When Na9Li16Lu6Ir5 (P4/mmm) is calculated with r2SCAN, the share of sunlight that a flat surface absorbs is 18 %, the plasmonic quality −ε1/ε2 at 633 nm is 3.57, the reflectance at 633 nm is 86 %, the transmittance of daylight through a film 10 nm thick is 68 %, the contrast of the reflectance between polarisations at 633 nm is 2 points and the ratio of the second-greatest to the greatest of the three principal plasma energies is 1. We ran r2SCAN on Ca3Au4 (R-3) and found that its share of sunlight that a flat surface absorbs is 38 %, its plasmonic quality −ε1/ε2 at 633 nm is 0.34, its reflectance at 633 nm is 58 %, its transmittance of daylight through a film 10 nm thick is 32 %, its contrast of the reflectance between polarisations at 633 nm is 4 points and its ratio of the second-greatest to the greatest of the three principal plasma energies is 0.93. We ran r2SCAN+rVV10 on K1 Pt2 Sn2 (P4/nmm) and found that its share of sunlight that a flat surface absorbs is 35 %, its ratio of the second-greatest to the greatest of the three principal plasma energies is 1 and its mean absorption of a small sphere in water from 400 to 700 nm is 26.1 μm² per μm³. We ran r2SCAN+rVV10 on In1 Pd2 Te1 (Fm-3m) and found that its share of sunlight that a flat surface absorbs is 44 %, its plasmonic quality −ε1/ε2 at 633 nm is 0.00, its reflectance at 633 nm is 40 %, its transmittance of daylight through a film 10 nm thick is 26 % and its contrast of the reflectance between polarisations at 633 nm is 0 points. We ran r2SCAN on CsCl-type MgPd (Pm-3m) and found that its share of sunlight that a flat surface absorbs is 24 %, its plasmonic quality −ε1/ε2 at 532 nm is 0.86, its reflectance at 532 nm is 61 % and its transmittance of daylight through a film 10 nm thick is 43 %. When Lu4NH4 (P3m1) is calculated with r2SCAN+rVV10, the share of sunlight that a flat surface absorbs is 52 %, the plasmonic quality −ε1/ε2 at 633 nm is 0.19, the reflectance at 633 nm is 37 %, the transmittance of daylight through a film 10 nm thick is 61 % and the contrast of the reflectance between polarisations at 633 nm is 13 points. We ran r2SCAN on Nb1 P1 Zr1 (Pnma) and found that its share of sunlight that a flat surface absorbs is 44 %, its plasmonic quality −ε1/ε2 at 633 nm is 0.00, its reflectance at 633 nm is 55 %, its transmittance of daylight through a film 10 nm thick is 20 %, its contrast of the reflectance between polarisations at 633 nm is 3 points and its mean ε2 of the transitions between bands from 800 to 2500 nm is 35.7. We ran r2SCAN on As1 Ca1 Ni1 (I4_1md) and found that its share of sunlight that a flat surface absorbs is 50 %, its plasmonic quality −ε1/ε2 at 633 nm is 0.56, its reflectance at 633 nm is 57 %, its transmittance of daylight through a film 10 nm thick is 45 %, its contrast of the reflectance between polarisations at 633 nm is 30 points and its mean ε2 of the transitions between bands from 800 to 2500 nm is 13.8. When Au2 Ca3 Mg2 Te2 (R-3m) is calculated with r2SCAN+rVV10, the share of sunlight that a flat surface absorbs is 50 %. When As1 Ba2 (I4/mmm) is calculated with r2SCAN+rVV10, the share of sunlight that a flat surface absorbs is 67 % and the plasmonic quality −ε1/ε2 at 800 nm is 0.00. When Cu2 Y1 (P6/mmm) is calculated with r2SCAN, the share of sunlight that a flat surface absorbs is 28 %, the plasmonic quality −ε1/ε2 at 555 nm is 1.76, the reflectance at 555 nm is 74 %, the transmittance of daylight through a film 10 nm thick is 50 %, the contrast of the reflectance between polarisations at 555 nm is 11 points and the ratio of the second-greatest to the greatest of the three principal plasma energies is 1. We ran r2SCAN on As1 C1 Ta3 (Cmcm) and found that its share of sunlight that a flat surface absorbs is 40 %, its plasmonic quality −ε1/ε2 at 633 nm is 0.08, its reflectance at 633 nm is 52 %, its transmittance of daylight through a film 10 nm thick is 27 %, its contrast of the reflectance between polarisations at 633 nm is 6 points and its ratio of the second-greatest to the greatest of the three principal plasma energies is 0.95. We ran r2SCAN on KAu5 (P6/mmm) and found that its share of sunlight that a flat surface absorbs is 41 %, its plasmonic quality −ε1/ε2 at 555 nm is 0.00, its reflectance at 555 nm is 49 %, its transmittance of daylight through a film 10 nm thick is 33 % and its contrast of the reflectance between polarisations at 555 nm is 44 points. We ran r2SCAN on Sb1 Sc2 (P4/nmm) and found that its share of sunlight that a flat surface absorbs is 55 %, its plasmonic quality −ε1/ε2 at 555 nm is 0.00, its reflectance at 555 nm is 33 %, its transmittance of daylight through a film 10 nm thick is 43 %, its contrast of the reflectance between polarisations at 555 nm is 7 points and its ratio of the second-greatest to the greatest of the three principal plasma energies is 1. When Ba2Pd4Sb2Se (P-3m1) is calculated with r2SCAN, the share of sunlight that a flat surface absorbs is 51 %, the plasmonic quality −ε1/ε2 at 633 nm is 0.00, the reflectance at 633 nm is 48 %, the transmittance of daylight through a film 10 nm thick is 51 %, the contrast of the reflectance between polarisations at 633 nm is 0 points and the mean ε2 of the transitions between bands from 800 to 2500 nm is 17.7. We ran r2SCAN on Ge2 Mg1 (Cmcm) and found that its share of sunlight that a flat surface absorbs is 22 %, its plasmonic quality −ε1/ε2 at 300 nm is 1.13, its reflectance at 300 nm is 69 %, its transmittance of daylight through a film 10 nm thick is 19 %, its contrast of the reflectance between polarisations at 300 nm is 11 points and its ratio of the second-greatest to the greatest of the three principal plasma energies is 0.94. We ran r2SCAN on Te6 Tl1 Y2 (I4/mmm) and found that its share of sunlight that a flat surface absorbs is 44 %, its plasmonic quality −ε1/ε2 at 633 nm is 0.00, its reflectance at 633 nm is 55 % and its transmittance of daylight through a film 10 nm thick is 68 %. We ran r2SCAN on AlB2-type MgB2 (P6/mmm) and found that its share of sunlight that a flat surface absorbs is 27 %, its plasmonic quality −ε1/ε2 at 633 nm is 1.34, its reflectance at 633 nm is 69 %, its transmittance of daylight through a film 10 nm thick is 61 %, its contrast of the reflectance between polarisations at 633 nm is 35 points and its ratio of the second-greatest to the greatest of the three principal plasma energies is 1. When Ag2 Li2 Mg4 Si3 (Immm) is calculated with r2SCAN, the share of sunlight that a flat surface absorbs is 49 %, the plasmonic quality −ε1/ε2 at 300 nm is 0.91, the reflectance at 300 nm is 66 %, the transmittance of daylight through a film 10 nm thick is 15 % and the contrast of the reflectance between polarisations at 300 nm is 5 points. We ran r2SCAN on Bi1 Li2 Pt1 (F-43m) and found that its share of sunlight that a flat surface absorbs is 46 %, its plasmonic quality −ε1/ε2 at 633 nm is 0.22, its reflectance at 633 nm is 36 %, its transmittance of daylight through a film 10 nm thick is 57 %, its contrast of the reflectance between polarisations at 633 nm is 0 points and its mean ε2 of the transitions between bands from 800 to 2500 nm is 8.2. We ran r2SCAN on Li4 Pd1 Pt3 (P-6m2) and found that its share of sunlight that a flat surface absorbs is 37 %, its plasmonic quality −ε1/ε2 at 633 nm is 0.96, its reflectance at 633 nm is 59 % and its transmittance of daylight through a film 10 nm thick is 52 %. When Ca1 Cu4 Ni1 (P-6m2) is calculated with r2SCAN, the share of sunlight that a flat surface absorbs is 34 %, the plasmonic quality −ε1/ε2 at 633 nm is 0.41, the reflectance at 633 nm is 57 %, the transmittance of daylight through a film 10 nm thick is 29 %, the contrast of the reflectance between polarisations at 633 nm is 14 points and the ratio of the second-greatest to the greatest of the three principal plasma energies is 0.94. When Sc2 Te3 Zr1 (P6_3/mmc) is calculated with r2SCAN, the share of sunlight that a flat surface absorbs is 44 %, the plasmonic quality −ε1/ε2 at 633 nm is 0.82, the reflectance at 633 nm is 52 % and the share of daylight that a film 10 nm thick passes is 70 %. We ran r2SCAN on Al3 Ca1 Sr2 (R-3m) and found that its share of sunlight that a flat surface absorbs is 36 %, its plasmonic quality −ε1/ε2 at 555 nm is 0.48, its reflectance at 555 nm is 56 %, its transmittance of daylight through a film 10 nm thick is 37 %, its contrast of the reflectance between polarisations at 555 nm is 13 points and its ratio of the second-greatest to the greatest of the three principal plasma energies is 1.